With rev-vdW-DF2, we obtain for NH2N adsorbed on Cu(111) a shortest bond from adsorbate N to surface Cu of 1.92 Å, a N-N bond length within the adsorbate of 1.34 Å and a N-H bond length within the adsorbate of 1.02 Å.